Crystal, Space group, Case, Method, Remark, Result
kononovite (NaMgSO4F), -, "neutral Mg-on-S antisite defect (MgS), cell size N_atoms = 32", GGA-PBEsol, -, net spin magnetic moment per cell 2 μ_B; largest on-site spin moment 0.597 μ_B; median energy of optical excitations 9.051 eV
wolframite-type ScTaO4, P2/c, "Pt substituting for Sc, 12.5% Pt", GGA-PBEsol, -, net spin magnetic moment per cell 1 μ_B; largest on-site spin moment 0.493 μ_B
MgCoCrS4, Imma, "neutral Cr-on-Co antisite defect (CrCo), cell size N_atoms = 28", GGA-PBEsol, -, net spin magnetic moment per cell 15 μ_B; largest on-site spin moment 2.738 μ_B
Ga7Te10, R32, "C dopant on a Ga site (CGa) (site 1 of 3), on 1 of 14 sublattice sites", HSE, doubtful, net spin magnetic moment per cell 0.500 μ_B; largest on-site spin moment 0.067 μ_B
ordered Sc0.25In0.25Al0.5N, Pmm2, "Zn dopant on an Al site (ZnAl) (site 1 of 2), on 1 of 8 sublattice sites", DFT-LDA, doubtful, net spin magnetic moment per cell 0.481 μ_B; largest on-site spin moment 0.067 μ_B
KClF2, R-3m, "Se dopant on a Cl site (SeCl), on 1 of 8 sublattice sites", HSE, -, net spin magnetic moment per cell 1 μ_B; largest on-site spin moment 0.544 μ_B
Ac2MnO2Se2, P-1, "neutral O self-interstitial (O_i), cell size N_atoms = 28", r²SCAN, -, net spin magnetic moment per cell 0.000 μ_B; largest on-site spin moment 4.127 μ_B
Cs6Li9S2Br13, P1, two solute atoms far from each other, r²SCAN, -, net spin magnetic moment per cell 2 μ_B; largest on-site spin moment 0.574 μ_B; defect–defect interaction energy (negative if attractive) -0.025 eV
Cd2SiO4, Fddd, "neutral Si vacancy (VSi), cell size N_atoms = 28", rMS-RPBEl, -, net spin magnetic moment per cell 4 μ_B; largest on-site spin moment 0.766 μ_B
MgIn2GeO6, R3, "P dopant on an O site (PO) (site 2 of 2), on 1 of 24 sublattice sites", r2SCAN+rVV10, -, net spin magnetic moment per cell 1 μ_B; largest on-site spin moment 0.390 μ_B
GaAl6P7, R3, "Ti dopant on an Al site (TiAl) (site 2 of 2), on 1 of 12 sublattice sites", r²SCAN, -, net spin magnetic moment per cell 1 μ_B; largest on-site spin moment 0.806 μ_B
spinel GeCu2O4, -, "Nb dopant on a Cu site (NbCu), on 1 of 8 sublattice sites", vdW-DF2, doubtful, net spin magnetic moment per cell 0.409 μ_B; largest on-site spin moment 0.531 μ_B